first intermediate in the aqueous oxidation of the Si-Si bond of SiH2(NH2)-SiH3 (a cluster model of silicon-rich nitride) by H2O2, 3 further explicit waters, etchant at 1 mol/L, multistep oxidation; at this point: with the bond whole
functional: ωB97M-V/SMD//B3LYP-D4
Si–Si(leaving group) Wiberg bond index: 0.96
central Si atomic charge (IAO): 0.67 e
IAO charge q(Si) of the leaving atom: 0.52 e

intermediate in the aqueous cleavage of the Si-Si bond of Si(SiH3)(OH)2-SiH3 (a cluster model of silicon) by HF2⁻, no further explicit waters, etchant at 1 mol/L, associative path; at this point: adduct
functional: ωB97M-V/SMD//B3LYP-D4
Si–Si(leaving group) Wiberg bond index: 0.90
central Si atomic charge (IAO): 1.16 e
IAO charge q(Si) of the leaving atom: 0.29 e
WBI(Si–F, new bond): 0.41

transition state in the aqueous oxidation of the Si-Si bond of Si(SiH3)(OH)2-SiH3 (a cluster model of silicon) by Cl2, 3 further explicit waters, etchant at 1 mol/L, one-step oxidation; at this point: 2 Si-Cl bonds form, Si-Si breaks and Cl-Cl breaks
functional: ωB97M-V/SMD//B3LYP-D4
Si–Si(leaving group) Wiberg bond index: 0.70
central Si atomic charge (IAO): 1.13 e
IAO charge q(Si) of the leaving atom: 0.28 e
Wiberg index for the partially formed Si-Cl bond: 0.11

third transition state in the aqueous cleavage of the Si-Si bond of SiHF-Si on an edge of a ten-atom cage cut from silicon and capped with H, as on a (100) face (a cluster model of silicon) by NH2O⁻, 3 further explicit waters, etchant at 1 mol/L, associative path; at this point: Si-Si breaks
functional: ωB97M-V/SMD//B3LYP-D4
Si–Si(leaving group) Wiberg bond index: 0.55
central Si atomic charge (IAO): 1.15 e
IAO charge q(Si) of the leaving atom: -0.19 e

second saddle point on the aqueous HO₂⁻ oxidation pathway of the Si-Si bond of SiH(SiH₃)₂-SiH₃, a silicon cluster model, 6 further explicit waters, etchant at 1 mol/L, multistep oxidation; at this point: 2 Si-O bonds form, Si-Si breaks and O-O breaks
functional: ωB97M-V/SMD//B3LYP-D4
Si–Si(leaving group) Wiberg bond index: 0.64
central Si atomic charge (IAO): -0.04 e
IAO charge q(Si) of the leaving atom: 0.70 e
Wiberg index for the partially formed Si-O bond: 0.19

second reaction intermediate of aqueous-phase cleavage of SiH(SiH₃)₂-SiH₃, a silicon cluster model, at the Si-Si bond by the HF₂⁻ anion, 2 further explicit waters, etchant at 1 mol/L, associative path; at this point: with the bond broken and a new group on the center
functional: ωB97M-V/SMD//B3LYP-D4
Si–Si(leaving group) Wiberg bond index: 0.05
central Si atomic charge (IAO): 0.67 e
IAO charge q(Si) of the leaving atom: 0.01 e
WBI(Si–F, new bond): 0.54

first transition state in the aqueous oxidation of the Si-Si bond of Si(OH)-Si at a corner of a ten-atom cage cut from silicon and capped with H, as on a (111) face (a cluster model of silicon) by H2O2 with HCl, 3 further explicit waters, etchant at 1 mol/L, its parts already together, multistep oxidation; at this point: Si-O forms and H transfer
functional: ωB97M-V/SMD//B3LYP-D4
Si–Si(leaving group) Wiberg bond index: 0.92
central Si atomic charge (IAO): 0.68 e
IAO charge q(Si) of the leaving atom: 0.19 e
Wiberg index for the partially formed Si-O bond: 0.27

the first transition state in the aqueous cleavage of the Si-Si bond of SiH2-SiH2 in the ring SiH2(SiH2)5 (a cluster model of amorphous silicon) by HF2⁻, 3 further explicit waters, etchant at 1 mol/L, associative path; at this point: Si-F forms and 2 H transfers
functional: ωB97M-V/SMD//B3LYP-D4
Si–Si(leaving group) Wiberg bond index: 0.88
central Si atomic charge (IAO): 0.42 e
IAO charge q(Si) of the leaving atom: 0.11 e
Wiberg index for the partially formed Si-F bond: 0.17

first transition state in the aqueous oxidation of the Si-Si bond of SiH(SiH3)F-SiH3 (a cluster model of silicon) by H2O2 with HF, 3 further explicit waters, etchant at 1 mol/L, its parts already together, multistep oxidation; at this point: Si-O forms and H transfer
functional: ωB97M-V/SMD//B3LYP-D4
Si–Si(leaving group) Wiberg bond index: 0.97
central Si atomic charge (IAO): 0.72 e
IAO charge q(Si) of the leaving atom: 0.37 e
Wiberg index for the partially formed Si-O bond: 0.15

the intermediate in the aqueous oxidation of the Si-Si bond of SiH(OH)-SiH2 in the ring SiH(OH)(SiH2)5 (a cluster model of amorphous silicon) by peracetic acid, 3 further explicit waters, etchant at 1 mol/L, multistep oxidation; at this point: adduct
functional: ωB97M-V/SMD//B3LYP-D4
Si–Si(leaving group) Wiberg bond index: 0.91
central Si atomic charge (IAO): 0.73 e
IAO charge q(Si) of the leaving atom: 0.14 e

intermediate in the aqueous oxidation of the Si-Si bond of SiF3-SiH2BH3⁻ (a cluster model of boron-doped silicon) by HO2⁻, 3 further explicit waters, etchant at 1 mol/L, multistep oxidation; at this point: adduct
functional: ωB97M-V/SMD//B3LYP-D4
remark: continuum solvation is poor at so high a charge
Si–Si(leaving group) Wiberg bond index: 0.88
central Si atomic charge (IAO): 1.60 e
IAO charge q(Si) of the leaving atom: 0.24 e
WBI(Si–O, new bond): 0.54

third transition state in the aqueous cleavage of the Si-Si bond of SiF3-Si(SiH3)2GeH3 (a cluster model of SiGe) by HF, 3 further explicit waters, etchant at 1 mol/L, associative path; at this point: Si-Si breaks and H transfer
functional: ωB97M-V/SMD//B3LYP-D4
Si–Si(leaving group) Wiberg bond index: 0.19
central Si atomic charge (IAO): 2.01 e
IAO charge q(Si) of the leaving atom: -0.47 e

the first transition state in the aqueous cleavage of the Si-Si bond of SiH-Si at a corner of a ten-atom cage cut from silicon and capped with H, as on a (111) face (a cluster model of silicon) by NH2O⁻, 3 further explicit waters, etchant at 1 mol/L, associative path; at this point: Si-O forms
functional: ωB97M-V/SMD//B3LYP-D4
Si–Si(leaving group) Wiberg bond index: 0.98
central Si atomic charge (IAO): 0.14 e
IAO charge q(Si) of the leaving atom: 0.23 e
Wiberg index for the partially formed Si-O bond: 0.11

first transition state in the aqueous cleavage of the Si-Si bond of Si(OH)3-Si(SiH3)(GeH3)2 (a cluster model of SiGe) by OH⁻, 3 further explicit waters, etchant at 1 mol/L, associative path; at this point: Si-O forms and H transfer
functional: ωB97M-V/SMD//B3LYP-D4
Si–Si(leaving group) Wiberg bond index: 0.85
central Si atomic charge (IAO): 1.56 e
IAO charge q(Si) of the leaving atom: -0.17 e
Wiberg index for the partially formed Si-O bond: 0.22

second transition state in the aqueous oxidation of the Si-Si bond of SiF2-Si on an edge of a ten-atom cage cut from silicon and capped with H, as on a (100) face (a cluster model of silicon) by H2O2 with NH3, 3 further explicit waters, etchant at 1 mol/L, its parts already together, multistep oxidation; at this point: Si-O forms, Si-Si breaks and O-O breaks
functional: ωB97M-V/SMD//B3LYP-D4
Si–Si(leaving group) Wiberg bond index: 0.67
central Si atomic charge (IAO): 1.35 e
IAO charge q(Si) of the leaving atom: -0.05 e